Computed values

rhombohedral Bi$_{2}$S$_{3}$ (bismuth sulfide) (#148)
functional: DFT-LDA
theoretical smallest direct gap: 0.921 eV
measured: Bi2S3 (Pnma): smallest direct gap 1.7 eV (electrodeposited film)

orthorhombic Ga$_{2}$SiO$_{5}$ (#58), +1% isotropic strain within the (010) plane
functional: HSE06@PBE
theoretical smallest direct gap: 4.846 eV

orthorhombic LaTiTaO$_{6}$ (#33), -1.5% isotropic strain within the (001) plane
functional: DFT (PBE)
theoretical smallest direct gap: 3.003 eV

tetragonal Ba$_{2}$ZrTiO$_{6}$ (#99), -3% isotropic strain within the (110) plane
functional: HSEsol
theoretical smallest direct gap: 4.082 eV

Al2GaInSc8N12 (P-1), -3% biaxial strain in the (001) plane
functional: DFT-LDA
theoretical smallest direct gap: 0.598 eV

monoclinic Mg$_{5}$ZnO$_{6}$ (#12), -3% (001) biaxial strain, out-of-plane dimension fixed
functional: DFT (PBE)
theoretical smallest direct gap: 4.092 eV

1T-tin disulfide, +0.8% isotropic strain within the (0001) plane
functional: PBE+D3
theoretical smallest direct gap: 1.447 eV
measured: unstrained SnS2 (CdI2 type, P-3m1): smallest direct gap 2.88 eV (single crystal, forbidden direct transitions, optical absorption)

monoclinic Pb$_{8}$Cd$_{2}$S$_{5}$Te$_{5}$ (#8)
functional: HSE06@PBE
theoretical smallest direct gap: 1.359 eV

rutile SnO2 (P42/mnm), -1.2% biaxial strain in the (110) plane
functional: HSE06@PBE
theoretical smallest direct gap: 2.601 eV
measured: unstrained SnO2 (rutile, P42/mnm): band gap 3.7 eV

Ca2H2ClBr (P4mm), -2% biaxial strain in the (001) plane
functional: HSE06 hybrid DFT
theoretical smallest direct gap: 5.141 eV

trigonal SiGe$_{3}$ (#156), -1.5% isotropic strain within the (0001) plane
functional: GFN1-xTB (tight binding)
remark: doubtful: the gap is so narrow that the bands may be crossed or inverted
theoretical smallest direct gap: 0.660 eV

monoclinic GeSi$_{3}$O$_{8}$ (#5), +1% isotropic strain within the (100) plane
functional: HSE06@PBE
theoretical smallest direct gap: 6.920 eV

BaTiO3 (Amm2)
functional: HSE06 hybrid DFT
theoretical smallest direct gap: 3.991 eV
measured: BaTiO3 (P4mm): smallest direct gap 3.05 eV (298 K, optical absorption)

sinoite (disilicon dinitride oxide), ε = +2% along [100], all other strain components zero
functional: GLLB-SC
theoretical smallest direct gap: 7.575 eV

wurtzite indium nitride (#186)
functional: HSE06 hybrid DFT
theoretical smallest direct gap: 0.719 eV
measured: band gap 0.7 eV (wurtzite, 298 K, approximate)

triclinic Bi$_{3}$AsO$_{7}$ (#2), -1% isotropic strain within the (001) plane
functional: DFT (PBE)
theoretical smallest direct gap: 2.165 eV